When randomly placed Zn atoms on Al sites in Al3Sc (space group Pm-3m) (12.0 per 100 lattice sites, or 16% of the Al sites, atoms at rest, averaged over directions) is calculated with r2SCAN + Kubo-Greenwood on PBEsol geometries, the residual resistivity is 12.4 μΩ cm and the residual resistivity per defect concentration is 1.0 μΩ cm per % of sites.
When randomly placed Ga atoms on Al sites in Al₂Cu (space group I4/mcm) (mean over directions with stationary atoms, defect-to-lattice-site ratio 6.2:100, or 9% of the aluminum positions) is calculated with LDA + Kubo-Greenwood on PBEsol geometries (remark: the extrapolation to zero broadening is over 20% unsure; may be somewhat high, as the method gives the perfect crystal a resistivity too), the residual resistivity is 2.0 μΩ cm and the residual resistivity per defect concentration is 0.32 μΩ cm per % of sites.
We ran PBEsol + Kubo-Greenwood on randomly placed Nb atoms on Al sites in Al (space group Fm3̄m) (N_defects/N_sites = 12.0/100, static ions, directional average) and found that its residual resistivity is 80.1 μΩ cm and its residual resistivity per defect concentration is 6.7 μΩ cm per % of sites.
When randomly placed Mg atoms on Rh sites in Rh (space group Fm3̄m) (N_defects/N_sites = 12.0/100, static ions, directional average) is calculated with PBEsol + Kubo-Greenwood, the residual resistivity is 40.3 μΩ cm and the residual resistivity per defect concentration is 3.4 μΩ cm per % of sites.